AlSc6B2Sb (space group P4/mmm, #123) / DFT (PBEsol) / ρ: 3.781 g/cm^3 / mean nearest-neighbour distance: 2.476 Å / lattice constant a: 4.589 Å / lattice constant c: 9.175 Å / average distance from the Al site to its 12 nearest neighbors: 3.213 Å
Ta2VC3 (space group Immm), +1.2% biaxial strain in the (100) plane / DFT (PBEsol) / calculated band gap E_g: 0.00 eV
ZrSiO4 (space group I-4m2, #119) / DFT (PBEsol) / E_f: -2.98 eV/atom; vs measured: ZrSiO4 (zircon, I41/amd): formation enthalpy -2033.4 kJ/mol, or -3.5125 eV/atom
Bi2ZnSr2 (space group Ibam, #72), +2.4% uniaxial strain along [001] / SevenNet-l3i5 (machine-learned potential) / mean atomic volume: 35.2 Å3/atom